HfZrCu2Sn4 (P4mm), neutral Zr_Cu center, 32-atom cell, from the pure elements / GGA-PBEsol (remark: doubtful) / defect formation energy: 0.8 eV
CaFeSbO5 (C2/c), neutral Xe_i center, 32-atom cell / PBEsol+DMFT / maximum long-time d-shell magnetic moment in the paramagnetic phase: 4.706 Bohr magnetons / max. d-shell μ_inst: 4.734 Bohr magnetons
(110)-oriented CoTi2Se4 surface (C2/m), 10.0 Å film / vdW-DF-cx / work function Φ: 4.9 eV
MgLa2Zn3Al4 (C222), Hg_Al center (site 1 of 3), 1 in 12 / r²SCAN+SOC / N(E) within ~0.4 eV of EF: 0.330 states/eV per atom
Mn3Ge2 (R-3m) / GGA-PBEsol / N(E) within ~0.4 eV of EF: 0.979 states/eV per atom / degree of spin polarisation around EF: 42.12 % / highest spin magnetic moment among all atomic sites: 1.035 Bohr magnetons
RhPtCu4 (P4/mmm) / GGA-PBEsol / N(E) within ~0.2 eV of EF: 0.764 states/eV per atom
Cu2RhSe4 (P2/m), neutral Se vacancy (next to 2 Cu, 1 Rh and 1 Se), 28-atom cell, from the pure elements / HSE06 (remark: doubtful: it includes the strain energy of another functional's geometry) / defect formation energy: 1.9 eV
1T-ZrTe2 / r²SCAN / N(E) within ~0.4 eV of EF: 0.234 states/eV per atom
(10-11)-oriented HfNi6Ge6 surface (P6/mmm), 7.6 Å film / BEEF-vdW / N(E) within ~0.2 eV of EF: 0.776 states/eV per atom
Ba3NiRu2Ir3As6 (F222) / r²SCAN+rVV10 / N(E) within ~0.4 eV of EF: 0.546 states/eV per atom
Ba3Zn4Ga2 (C2/m), Al_Zn center (next to 2 Ga and 1 Zn), 1 in 12 / GGA-PBEsol (remark: doubtful: the cells may differ in a second way, such as a distortion that only some of them made, so their differences needn't come from the stated change) / N(E) within ~0.4 eV of EF: 0.904 states/eV per atom
NbWCo4 (F-43m) / HSE06 (remark: doubtful: the cell and its end members may not have kept one structure) / enthalpy of mixing ΔH_mix from the Fd-3m end members NbCo2 and WCo2: -225.8 meV per atom
Mg3HfAu4 (P4/mmm) / PET-OMAD-S (machine-learned potential) / arithmetic mean of the Voigt and Reuss shear moduli: 31.94 GPa / VRH-averaged elastic modulus E: 85.99 GPa / elastic stiffness constant C11: 107.5 GPa / elastic stiffness constant C12: 84.81 GPa / elastic stiffness constant C13: 84.41 GPa / elastic stiffness constant C33: 117.1 GPa
InSbO3 (R-3) / PBEsol+D3 (remark: doubtful: it includes the strain energy of another functional's geometry) / heat of formation: -1.4 eV/atom
TaTi3Ru4 (Im-3m) / r²SCAN / enthalpy of mixing ΔH_mix from the Pm-3m end members TiRu and TaRu: -31.91 meV per atom / N(E) within ~0.4 eV of EF: 0.587 states/eV per atom
CrSCl (P3m1) / PBEsol+SOC / highest spin magnetic moment among all atomic sites: 2.959 Bohr magnetons / max. abs. orbital moment on a single atom: 0.019 Bohr magnetons
Sn2Ge3SSe4 (Cm), Sb_Sn center (next to 6 Se), 1 in 6 / HSE06 (remark: doubtful: it includes the strain energy of another functional's geometry) / energy of substitution: 1.1 eV
K2SrCd2O4 (C2/m) / DD-r²SCANH / calculated max. energy gap near EF: 3.971 eV / calculated highest occupied to lowest unoccupied eigenvalue gap: 3.971 eV
Ca2Ag, (10-10) film, about 7 Å thick, with Mg for the outermost Ca / HSEsol / N(E) within ~0.2 eV of EF: 0.602 states/eV per atom
Mg2CdTe3 (Cc), (010) surface, 20.5 Å film / HISS / valence band maximum below the vacuum level: 6.5 eV
MoRh6Sn (P4/mmm), Ge_Sn center, 1 in 4 / r²SCAN / lattice parameter a: 3.855 Å / c lattice constant: 7.755 Å / mean distance between the dopant and its 12 nearest neighbours: 2.735 Å / lattice volume change on a per-atom basis: -1.014 %
LiMgBN2 (I-4m2), neutral Mg_i center, 45-atom cell, from the pure elements / r²SCAN / defect formation energy: 2.7 eV
TiSi2-type RuAl2, Zr_Al center, 1 in 16 / r²SCAN+D3(BJ) / energy of substitution: 2.0 eV
SrMgHfPt2 (I-4m2), Pd_Pt center, 1 in 10 / r²SCAN / lattice parameter a: 4.374 Å / c lattice constant: 11.77 Å / mean distance between the dopant and its 5 nearest neighbours: 2.727 Å / lattice volume change on a per-atom basis: 0.190 %